First-principles data

| Crystal | Symmetry | Case | Functional | Remark | Result |
|---|---|---|---|---|---|
| TiMoN2 | - | (10-10) film, about 7 Å thick, with C for the outermost N | GGA-PBEsol | - | density of states within about 0.2 eV of the Fermi level 0.502 states/eV per atom |
| RuNi | P4/mmm | (110) surface, 10.9 Å thick film | AM05 | - | density of states within about 0.2 eV of the Fermi level 1.585 states/eV per atom |
| Mo | Im-3m | (111) surface, 6.3 Å film | GGA-PBEsol | - | density of states within about 0.2 eV of the Fermi level 1.056 states/eV per atom |
| AgLi | - | (110)-oriented film, around 11 Å in thickness | r2SCAN meta-GGA | - | density of states within about 0.2 eV of the Fermi level 0.290 states/eV per atom |
| IrCu3Al5 | Imm2 | (010) surface, 19.5 Å film | GGA-PBEsol | doubtful: the k-mesh, or the interpolation on it, may be too coarse | density of states within about 0.2 eV of the Fermi level 0.369 states/eV per atom |
| PdCo | P-6m2 | (11-20) surface, 4.0 Å thick film | GGA-PBEsol | - | density of states within about 0.2 eV of the Fermi level 1.371 states/eV per atom; spin polarisation near the Fermi level -77.54 %; largest spin moment on one atom 2.013 μB |
| Fe₄ZrBaP₄ | C2/m | - | GGA-PBEsol | - | density of states within about 0.2 eV of the Fermi level 0.625 states/eV per atom |
| ZnTi₂Si | Pmmm | - | optB88-vdW | - | density of states within about 0.2 eV of the Fermi level 0.797 states/eV per atom; mean Fermi velocity 2.902 10⁵ m/s |
| Fe₃Re | - | (0001)-oriented film, thickness ≈ 10 Å, indexed as {0001} in the underlying hexagonal cell | GGA-PBE | doubtful | density of states within about 0.2 eV of the Fermi level 1.319 states/eV per atom |
| NbTiO₄ | Cmmm | (010) surface, 10.1 Å thick film | GGA-PBE | - | density of states within about 0.2 eV of the Fermi level 0.565 states/eV per atom |
| ordered SnSi₁.₅Ge₀.₅C₂ | P3m1 | (11-20) surface, 5.2 Å thick film | DFT-LDA | - | density of states within about 0.2 eV of the Fermi level 0.275 states/eV per atom |
| TaZr₂C₃ | P-3m1 | (10-10) surface, 11.2 Å thick film | GGA-PBEsol | - | density of states within about 0.2 eV of the Fermi level 0.401 states/eV per atom |
| ordered W₀.₅Mo₀.₅ | Imma | (001) surface, 4.4 Å thick film | DFT-LDA | - | density of states within about 0.2 eV of the Fermi level 0.878 states/eV per atom |
| PtTe | R-3m | nanosheet, 4L | r2SCAN meta-GGA | - | density of states within about 0.2 eV of the Fermi level 0.452 states/eV per atom |
| GaAu | Pnma | (001) surface, 6.3 Å thick film | rVV10 | - | density of states within about 0.2 eV of the Fermi level 0.345 states/eV per atom |
| Hf2CN | C2/m | (010) surface, 8.1 Å film | rev-vdW-DF2 | doubtful | density of states within about 0.2 eV of the Fermi level 0.351 states/eV per atom |
| B2 AgSc | Pm-3m | (110) surface, 14.4 Å thick film | GGA-PBE | - | density of states within about 0.2 eV of the Fermi level 1.012 states/eV per atom |
| CrCS | Pmn2₁ | (100) surface, 5.8 Å thick film | r2SCAN meta-GGA | doubtful: the cells may differ in a second way, such as a distortion that only some of them made, so their differences needn't come from the stated change | density of states within about 0.2 eV of the Fermi level 0.276 states/eV per atom; spin polarisation near the Fermi level 5.25 %; largest spin moment on one atom 2.158 μB |
| Co₂LaGe₂ | I4/mmm | (100) surface, 6.0 Å thick film | GGA-PBEsol | - | density of states within about 0.2 eV of the Fermi level 0.942 states/eV per atom |
| MoZrSe₂Te₂ | Cm | nanosheet, 1 monolayer | rev-vdW-DF2 | - | density of states within about 0.2 eV of the Fermi level 0.430 states/eV per atom |
| Al₅Co₂ | C2/m | (100) surface, 4.2 Å thick film | GGA-PBE | - | density of states within about 0.2 eV of the Fermi level 0.705 states/eV per atom |
| tungsten disilicide | - | (001)-oriented film, roughly 8 Å in thickness, outermost Si sites occupied by Ge | r2SCAN meta-GGA | - | density of states within about 0.2 eV of the Fermi level 0.498 states/eV per atom |
| CuAl₂ | - | (110)-oriented film, roughly 8 Å in thickness, outermost Al sites occupied by In | GGA-PBE | doubtful | density of states within about 0.2 eV of the Fermi level 0.436 states/eV per atom |
| FeB-type zirconium monogermanide | - | (100) surface, 3.5 Å thick film | GGA-PBE | - | density of states within about 0.2 eV of the Fermi level 0.879 states/eV per atom |